Computed values

Compound; Space group; Case; Theory; Remark; Result
tetragonal MnPt₅Se; P4/mmm; -; r²SCAN with spin–orbit coupling; -; "orbital contribution to the Mn magnetic moment with spins oriented along the c axis 0.021 μ_B; orbital magnetic moment of manganese with spins along [110] 0.024 μ_B"
monoclinic InIrO₄; P2/c; Mössbauer signal from 193Ir nuclei; DFT (r2SCAN); -; "ΔEQ(Ir) -1.81 mm/s; Vzz(Ir) -10.6 ×10²¹ V/m²; iridium electric field gradient (EFG) asymmetry parameter 0.82"
trigonal H₆IrPbTl; P3m1; Mössbauer signal from 193Ir nuclei; DFT (r2SCAN); -; "ΔEQ(Ir) -1.58 mm/s; Vzz(Ir) -10.3 ×10²¹ V/m²; iridium electric field gradient (EFG) asymmetry parameter 0.00"
cubic H₆RuYb₂; Fm-3m; evaluated at temperature T = 300 K; DFT (r2SCAN); -; "percentage contribution of four-phonon processes to the scattering of heat-carrying phonons 24; Wigner coherence term as a percentage of total κL 3"
ScAuAs2; P4/nmm; -; DFT (r2SCAN); -; "Vzz(Au) 10.3 ×10²¹ V/m²; gold electric field gradient (EFG) asymmetry parameter 0.00"
trigonal IrMgO₆Rh; P-31c; Mössbauer signal from 193Ir nuclei; DFT (r2SCAN); -; "ΔEQ(Ir) 2.07 mm/s; Vzz(Ir) 13.4 ×10²¹ V/m²; iridium electric field gradient (EFG) asymmetry parameter 0.00"
tetragonal Au₄InMg₃; P4/mmm; Mössbauer signal from 197Au nuclei; DFT (r2SCAN); -; "ΔEQ(Au) 0.14 mm/s; Vzz(Au) 1.34 ×10²¹ V/m²; gold electric field gradient (EFG) asymmetry parameter 0.27"
tetragonal CrMn₂V; P4/mmm; -; DFT (r2SCAN); may be wrong, to judge by measurements; "Curie temperature TC 2870 K; magnetic transition temperature (MFA) 3660 K; TCW -5280 K; energy width of the spin-wave spectrum 878 meV; spin-wave exchange stiffness D 9870 meV Å²; Aex 69 pJ/m"
tetragonal Ba₄P₄Sn; P4₂/nmc; -; r²SCAN+rVV10 and r²SCAN; -; polaron mass for electrons 1.2 m0
tetragonal AlLa₂Pt₃Si₄; P-4m2; -; DFT (r2SCAN); -; elastic modulus c44 49.1 GPa
tetragonal AuPd₄Zn₅; P4/mmm; Mössbauer signal from 197Au nuclei; DFT (r2SCAN); -; "ΔEQ(Au) 0.99 mm/s; Vzz(Au) 9.31 ×10²¹ V/m²; gold electric field gradient (EFG) asymmetry parameter 0.00"
monoclinic As₂BaFeO₈; C2/m; -; r²SCAN with spin–orbit coupling; -; "MCA constant 0.045 MJ/m³; magnetic anisotropy ΔE 0.047 meV per magnetic atom"
rhombohedral B₄Mn₃O₁₂Y; R3; -; r²SCAN+U; -; "one-dimensional rms displacement of Y atoms at 0 K 0.037 Å; one-dimensional rms displacement of Mn atoms at 0 K 0.038 Å; one-dimensional rms displacement of B atoms at 0 K 0.052 Å; one-dimensional rms displacement of O atoms at 0 K 0.057 Å"
orthorhombic barium indate; -; Inᵢ center; r²SCAN with HSE06 band edges; further charges may be stable; (3+/+) CTL below the CBM 0.48 eV
trigonal ordered Cd₀.₂Zn₀.₈Te; P3m1; CB electrons; HSE06 with spin–orbit coupling; -; "maximum PF/τ at 300 K with a Seebeck coefficient of at least 100 μV/K in magnitude 1.3 ×10¹⁰ W/(m K² s); maximum PF/τ at 600 K with a Seebeck coefficient of at least 100 μV/K in magnitude 4.0 ×10¹⁰ W/(m K² s)"
triclinic Cr₃MnO₂₄P₆Te₂; P1; -; r²SCAN+U; -; average electron effective mass 17.00 m0
alpha-PbO2; Pbcn; -; HSE06 with spin–orbit coupling; -; "Seebeck tensor component Scc at 300 K without doping -386 μV K⁻¹; Seebeck tensor component Scc at 600 K without doping -190 μV K⁻¹; Seebeck tensor component Scc at 900 K without doping -138 μV K⁻¹"
orthorhombic Ba₄Ga₃Mg; Pmm2; -; DFT (r2SCAN); -; "E_hull 72 meV atom⁻¹; cohesive energy per atom 2.62 eV/atom; DOS at EF 0.91 per eV per atom; Sommerfeld parameter γ from the bare DOS at EF 17.20 mJ/(mol K²); density ρ 4.38 g/cm³"
Ba2TeSe5; Cm; -; r²SCAN+rVV10; -; "one-dimensional rms displacement of Ba atoms at 0 K 0.045 Å; one-dimensional rms displacement of Te atoms at 0 K 0.043 Å; one-dimensional rms displacement of Se atoms at 0 K 0.048 Å"
tetragonal O₇SnSrTa₂; I-4m2; -; HSE06 with spin–orbit coupling; -; ni at 600 K 2.5e+14 cm⁻³
MgMnO2; Fd-3m; -; r²SCAN with spin–orbit coupling; -; "orbital contribution to the Mn magnetic moment with spins oriented along the c axis 0.002 μ_B; Mn orbital magnetic moment (spin quantization axis along a) 0.002 μ_B"
Mg2HfO4; C2/m; Hf on Mg's site; r²SCAN with HSE06 band edges; further charges may be stable; emission FWHM at 300 K for hole capture in charge state +1 0.78 eV
triclinic AlCu₄In₃Se₈; P1; p-type transport; r²SCAN with spin–orbit coupling; The undoped crystal's own electrons and holes change the coefficient by 10 μV/K or more up to 10¹⁹ per cm³ at 600 K and up to 10²⁰ at 900 K, and the second set's often at heavier doping and lower temperature too. Those values, of which some even have their sign reversed, hang on the gap, and on giving electrons and holes the same relaxation time. r2SCAN usually makes a gap too narrow. HSE06 gives these bands a gap of 1.01 eV; "(S²σ/τ)_max at T = 600 K 33 ×10¹⁰ W/(m K² s); (S²σ/τ)_max at T = 900 K 48 ×10¹⁰ W/(m K² s)"
orthorhombic Ni₆RhV; Amm2; -; r²SCAN with spin–orbit coupling; -; "Rh orbital magnetic moment (spin quantization axis along b) 0.029 μ_B; orbital contribution to the V magnetic moment with spins oriented along the c axis -0.008 μ_B; orbital contribution to the Rh magnetic moment with spins oriented along the c axis 0.026 μ_B"